Q: What does rSCAN give for K₂InYI₆ (space group #146) (remark: doubtful: it includes the strain energy of another functional's geometry)?
A: The heat of formation is -1.55 eV per atom.

Q: What does r²SCAN give for AlB₄P₅ (space group #160)?
A: The volumetric mass density is 2.829 g/cm^3, the ⟨d_NN⟩ is 1.996 Å, the unit-cell parameter a is 3.315 Å, the lattice constant c is 41.65 Å and the Al-site bond length averaged over the 4 nearest neighbours is 2.251 Å.

Q: What does r²SCAN give for Al₂Ga₃N₃As₂ (space group #5) (+3% biaxial strain parallel to (001), zero out-of-plane strain)?
A: The E_strained − E_unstrained is 24.25 meV/atom and the average in-plane stress (tensile positive) is 8.320 GPa.

Q: What does MACE-MPA-0 (machine-learned potential) give for AgAuSnO₂ (space group #15)?
A: The bulk modulus B_0 is 35 GPa.

Q: What does PET-MAD-S 1.6 (machine-learned potential) give for K₂LiAs (space group #63)?
A: The heat of formation is -0.59 eV per atom.

Q: What does r²SCAN+D3(BJ) give for PdHCl6 (space group C2/m)?
A: The average distance from the Cl site to the atoms in its nearest-neighbour shell is 2.054 Å.

Task: estimate the r²SCAN+D3(BJ) result for C₄H₆N₂S₂Sn (space group #59) (under an applied pressure of 2 GPa).
Answer: m_e* 0.93 m₀

Task: estimate the GGA-PBEsol result for ZnIn₄P₄Se (space group #160) (+2.4% biaxial strain parallel to (0001), zero out-of-plane strain).
Answer: orientationally averaged effective hole mass (harmonic average) 0.101 m₀, E_strained − E_unstrained 13.20 meV/atom and average in-plane stress (tensile positive) 3.410 GPa

Q: What does GGA-PBEsol give for orthorhombic tridymite (SiO₂) (space group #20) (sheared by +3.6% between the [001] and [100] axes)?
A: The E_strained − E_unstrained is 1.390 meV/atom and the shear stress τ is 0.810 GPa.

Q: What does HSE12 give for Fe₂Pd (space group #164)?
A: The near-Fermi-level density of states (DOS, window half-width ≈ 0.2 eV) is 0.333 states/eV per atom, the degree of spin polarisation around E_F is -25.77 % and the largest local magnetic moment (spin contribution) is 3.513 μ_B.

Task: estimate the GGA-PBEsol result for VFeCoGa (space group #216) (uniaxial strain ε = -0.8% along [001]).
Answer: orbital moment of the most magnetic element 0.008 μ_B, E_strained − E_unstrained 0.175 meV/atom and uniaxial stress (tension positive) -0.614 GPa

Q: What does HSE06+D3(BJ) give for PtTiNb2S8 (space group P3m1)?
A: The calculated band gap is 0.00 eV.

Q: What does GGA-PBEsol give for BaSrHf₂O₆ (space group #160) (remark: doubtful)?
A: The orientationally averaged effective hole mass (harmonic average) is 1.267 m₀.

Q: What does PET-OMat-S (machine-learned potential) give for Li₂ThAs₂ (space group #164)?
A: The polycrystalline shear modulus in the Voigt-Reuss-Hill approximation is 35.03 GPa, the Young's modulus (Voigt–Reuss–Hill average) is 85.70 GPa, the elastic tensor component C11 is 109.3 GPa, the elastic tensor component C12 is 23.09 GPa, the elastic tensor component C13 is 28.88 GPa and the elastic tensor component C33 is 85.71 GPa.

Task: estimate the PET-OMat-S (machine-learned potential) result for TiNiSi-type MnCoSi (+3% (001) biaxial strain).
Answer: E_strained − E_unstrained 16.99 meV/atom and average in-plane stress (tensile positive) 7.174 GPa

Task: estimate the r²SCAN result for In₃Al₂Sb₃As₂ (space group #8) (-2% (001) biaxial strain).
Answer: cell volume per atom 29.1 Å³ per atom